Simulation summary

Crystal  System  Functional  Remark  Result
pristine Pt(111)  reaction MoCp2H2 → MoH2(C5H5)* + C5H5* (MoCp2H2 = bis(cyclopentadienyl)dihydridomolybdenum), 1.07 nm² periodic slab, gas held at 10 Pa  transition-state theory on optB88-vdW//r²SCAN+rVV10  r2SCAN+rVV10 missed its lab check on sticking probabilities; a higher saddle may lie on the way; its electronic state is in doubt; the adsorbed molecule has a nearly broken bond; the path was followed in a higher electronic state  Arrhenius activation energy of the reaction from the adsorbed state (250 °C) 0.31 eV; log10 of the rate constant of the reaction from the adsorbed state in s⁻¹ (250 °C) 10.7
otherwise clean GaN(11-20)  reaction OH* → O* + H* (decomposition of an adsorbed fragment; the group's H moves to a surface N atom that is three or more bonds from its site, and its O atom bonds to a surface Ga atom that is two bonds from its site) at two bonded surface atoms (Ga-OH and N-H), 1.14 nm² cell  HSE06-D3(BJ)//r²SCAN+rVV10  its k-points omit Γ, so the gap may be too wide  computed gap of the thin slab with its surface states (before the step) 3.60 eV; highest occupied level of the slab (before the step, relative to vacuum) -6.60 eV; lowest unoccupied level of the slab (before the step, relative to vacuum) -3.00 eV; computed gap of the thin slab with its surface states (at the transition state) 3.52 eV; computed gap of the thin slab with its surface states (with the products adsorbed) 3.56 eV
α-cristobalite SiO<sub>2</sub>(101) surface with a single-silanol density of 4.9 nm⁻²  reaction O-SiH2(NEt2)* + H → O-SiH2* + HNEt2 (ligand's removal by a hydrogen atom; following O-H* + SiH2(NEt2)2 → O-SiH2(NEt2)* + HNEt2; the grafted Si is bonded to one O of the surface), surface cell area 1.63 nm²  rev-vdW-DF2//r²SCAN+rVV10  not checked against measurements  reaction energy (from the separated reactants to the separated products) 0.15 eV
bare Ru(0001) surface  surface Ru atom (bonded to 9 Ru, and to Cl and Mo of the adsorbate; 0.1 Å above the adsorbate-free surface's top heavy atom; one of 2 alike) beside the adsorbed product of the step MoCl3* → MoCl2* + Cl* (earlier: MoCl5 dissociates at its bond to Cl, then the fragment gives Cl to the face), adsorption density 0.99 nm⁻²  PBEsol ΔSCF on r²SCAN+rVV10 geometries  its lab check passed, but had no case like this; the product may have lower forms  core-level Ru 3d5/2 binding energy (from the Fermi level, calibrated to one measured line) 279.72 eV; core-level Ru 3d5/2 binding-energy shift (relative to the substrate's own line) -0.27 eV
superlattice of alternating rutile TiO<sub>2</sub> and ZrO<sub>2</sub> layers in the (101) orientation  alternating 2 and 1 cation planes, zero stress, space group P21/c, ideal rutile axes  DFT-LDA  the same calculation in r2SCAN+rVV10 missed its lab check; the rutile cell can't hold a distortion that may lower it; undoped rutile TiO2 comes out much too soft  soft-mode frequency along a 160 cm-1; soft-mode frequency along b 63 cm-1; soft-mode frequency along c 67 cm-1; soft-mode share of the ionic permittivity along a 0.78; soft-mode share of the ionic permittivity along b 0.20; soft-mode share of the ionic permittivity along c 0.44
amorphous InGaZnO_x (In/Ga/Zn molar ratio 1/3/6)  Zn atom (bonded to 4 O; 2.97 Å from the defect) at interstitial H (charge -1; as H on metal; nearest metals Zn at 1.6 Å, Zn at 1.7 Å, Zn at 2.7 Å, Zn at 3.0 Å and Zn at 3.0 Å)  HSE06 on r²SCAN geometries  such values missed their lab check; a learned potential made the glass; usually not the lowest form at this charge  quadrupole coupling C_Q of ⁶⁷Zn 33.4 MHz
reaction IrCp(CO)2(g) + SiHCl3(g) + 3/2 H2(g) → IrSi(s) + CpH(g) + 2 CO(g) + 3 HCl(g)  -  ωB97M-V with measured sublimation enthalpies and rev-vdW-DF2's formation energy of the solid  this method missed its lab check  reaction enthalpy at 298 K 1.67 eV
otherwise H-covered 4H-SiC(000-1) with bilayer steps  reaction SiH2(g) + CH3* → CH2(SiH3)* (insertion in a surface bond) at a surface Si atom at a step's edge, a neighbouring Si bears H, 2.62 nm² cell  transition-state theory on rev-vdW-DF2//r²SCAN+rVV10  not checked against measurements; a structure isn't fully relaxed  log10 of the rate of crossing the barrier in s⁻¹ (from the gas at 1 Torr, per free site, 1100 °C) 0.9; log10 of the rate of crossing the barrier in s⁻¹ (from the gas at 1 Torr, per free site, 1350 °C) 1.3; log10 of the rate of crossing the barrier in s⁻¹ (from the gas at 1 Torr, per free site, 1600 °C) 1.5
clean monoclinic HfO<sub>2</sub>(-111) slab  N atom (in H6NSi2; bonded to 2 Si, and to Hf of the surface) of reacted trisilylamine (split into SiH3 (on O) and H6NSi2 (on Hf)), adsorption density 0.76 nm⁻²  HSE06 ΔSCF on r²SCAN+rVV10 geometries  its lab check passed, but had no case like this; other products may be lower  core-level N 1s binding energy (from the vacuum level of the adsorbate-free surface, calibrated to one measured line) 401.96 eV
the gas-phase reaction SiCl3(NHEt) → SiCl3 + NHEt  -  PBE0-D3(BJ)  not checked against measurements  bond dissociation enthalpy at 298 K 413.5 kJ/mol; reaction entropy at 298 K and 1 bar 176 J/(mol K)
a-InGaZnO<sub>4</sub> at a low density of 5.24 g/cm³  O atom (bonded to 2 Ga and 1 Zn; 3.61 Å from the defect) at an O vacancy (charge 0; the missing O was bonded to 1 In and 2 Zn; nearest metals In at 1.7 Å, Zn at 1.7 Å, Zn at 2.9 Å, Ga at 3.1 Å and Ga at 3.3 Å)  r2SCAN meta-GGA  such values missed their lab check; a learned potential made the glass  quadrupole coupling C_Q of ¹⁷O 5.43 MHz; field-gradient asymmetry η 0.19
B interstitial at the Σ3 (112)[1-10] symmetric tilt grain boundary in CsCl-type RuAl  areal solute density 1/0.87 nm⁻²  DFT (PBEsol)  not checked against measurements  segregation energy from an interstitial site in bulk RuAl (negative if bound) (most stable site) -1.36 eV
Si dangling bond (backed by three N) with added H near the interface of SiO2 on Si3N4 (model 2)  d<sub>int</sub> = 2.3 Å (in a-Si<sub>3</sub>N<sub>4</sub>, from interface #1)  HSE06 hybrid DFT  one site in one model; shallow levels aren't counted; a lower structure may be missing  stable charge across the gap of amorphous Si3N4 0.00 e
bare Mo(110) surface  O atom (bonded to H and C, and to Mo of the surface) of intact adsorbed CF3COOH, adsorption density 0.89 nm⁻²  RPBE ΔSCF on r²SCAN+rVV10 geometries  its lab check passed, but had no case like this  core-level O 1s binding energy (from the Fermi level, calibrated to one measured line) 533.30 eV
gas-phase dissociation MeN=CH2 → CH2NCH2 + H  parent molecule: N-methylmethanimine  CCSD(T)//ωB97X-D3(BJ)  not checked against measurements  bond dissociation energy at 0 K 3.76 eV
amorphous In-Ga-Zn oxide (In:Ga:Zn = 1:2:1)  In atom (bonded to 6 O; 3.95 Å from the defect) at an O vacancy (charge +2; the missing O was bonded to 3 Ga; nearest metals Ga at 2.5 Å, Ga at 2.6 Å, Ga at 2.8 Å, Zn at 3.5 Å and Ga at 3.6 Å)  r2SCAN meta-GGA  such values missed their lab check, which had only other elements; a learned potential made the glass; includes a lasting rearrangement of the glass  quadrupole coupling C_Q of ¹¹⁵In 198 MHz; field-gradient asymmetry η 0.35
amorphous Ga-Zn oxide (Ga:Zn = 1:5)  O atom (bonded to 4 Zn; 2.61 Å from the defect) at an O vacancy (charge 0; the missing O was bonded to 4 Zn; nearest metals Zn at 1.5 Å, Zn at 1.6 Å, Zn at 2.3 Å, Zn at 2.4 Å and Zn at 3.6 Å)  HSE06 on r²SCAN geometries  such values missed their lab check; a learned potential made the glass  quadrupole coupling C_Q of ¹⁷O 2.06 MHz
F-doped silicon oxide (SiOF) with 7 at.% F (amorphous Si<sub>36</sub>F<sub>8</sub>O<sub>68</sub> model)  one Xe atom, single-cell bottleneck in a ring containing 11 silicon and 11 oxygen atoms, center-to-nearest-atom distance 2.09 Å in the pristine glass, closest approach 2.99 Å between Xe and O  r²SCAN on r²SCAN+rVV10 geometries  not checked against measurements; the glass is a bond-switching model  barrier to permeation (highest point of the easiest path through the glass, relative to the free gas) 1.82 eV; barrier to diffusion (highest point of the easiest path through the glass, relative to the lowest site) 1.70 eV
amorphous WO3 with 4.1 OH per nm² (a model of tungsten's native oxide)  (benzene)(1,3-cyclohexadiene)ruthenium adsorbed, 1.46 nm² cell  transition-state theory on HSE06-D3(BJ)//r²SCAN+rVV10  not checked against measurements; one patch of a glass that a learned potential made  Arrhenius activation energy of molecular desorption (250 °C) 0.78 eV; log10 of the rate constant of molecular desorption in s⁻¹ (150 °C) 8.7; log10 of the rate constant of molecular desorption in s⁻¹ (250 °C) 10.5; log10 of the rate constant of molecular desorption in s⁻¹ (350 °C) 11.7; log10 of the rate constant of molecular desorption in s⁻¹ (450 °C) 12.6
amorphous In-Ga-Zn oxide (In:Ga:Zn = 3:1:1)  Zn atom (bonded to 4 O; to 5 O without the defect; 2.43 Å from the defect) at an O vacancy (charge 0; the missing O was bonded to 1 In and 3 Zn; nearest metals In at 1.2 Å, Zn at 2.0 Å, Zn at 2.4 Å, Zn at 2.8 Å and Zn at 3.3 Å)  LAK on r²SCAN geometries  such values missed their lab check; a learned potential made the glass  quadrupole coupling C_Q of ⁶⁷Zn 25.0 MHz
clean silicon (001) 2×1 surface with SB steps of the rebonded type  reaction SiH3CH3(g) → SiH2CH3* + H* (dissociative adsorption) at the two atoms of the upper terrace's last dimer (bare Si and bare Si), surface cell area 4.73 nm²  HSE06-D3(BJ)//r²SCAN+rVV10  not checked against measurements; the steps were kept buckled, though a level form with spins is lower in some methods  reaction energy (from the separated reactants to the product) -2.30 eV
gaseous SnH(SiH3)  name: hydrido(silyl)tin  ωB97M-V//ωB97X-D3(BJ)  -  Sn 5p share of the orbital emptied by vertical ionization 51 %; Si 3p share of the orbital emptied by vertical ionization 19 %; Sn 5s share of the orbital emptied by vertical ionization 16 %; H 1s share of the orbital emptied by vertical ionization 9 %; share of the orbital emptied by vertical ionization that lies outside the free atoms' occupied shells 4 %; root-mean-square radius of the orbital emptied by vertical ionization 2.0 Å
the gas-phase ligand exchange MoOCl4 + AlH3 → MoH(O)Cl3 + AlH2Cl  -  transition-state theory with Eckart tunneling on CCSD(T)//ωB97X-D3(BJ) (ωB97X-V for some structures)  not checked against measurements; in ωB97M-V at 300 °C it's limited by collisions, so only an upper bound; overstated, as the saddle lies below the reactants; its basis overbinds saddles with such heavy atoms, so the barrier is probably too low  log10 of the rate constant in cm³ molecule⁻¹ s⁻¹ (100 °C, high-pressure limit) -9.4; log10 of the rate constant in cm³ molecule⁻¹ s⁻¹ (200 °C, high-pressure limit) -9.3; log10 of the rate constant in cm³ molecule⁻¹ s⁻¹ (300 °C, high-pressure limit) -9.3; log10 of the rate constant in cm³ molecule⁻¹ s⁻¹ (400 °C, high-pressure limit) -9.2
the reaction CCO* → C2* + O* on W(110)  -  harmonic transition-state theory on r²SCAN+rVV10//rev-vdW-DF2  the same calculation in rev-vdW-DF2 missed its lab check on barriers  log10 of the forward rate constant in s⁻¹ (200 °C) 6.2; log10 of the forward rate constant in s⁻¹ (300 °C) 7.3; log10 of the forward rate constant in s⁻¹ (400 °C) 8.1; log10 of the backward rate constant in s⁻¹ (300 °C, per site at unit coverages) -14.8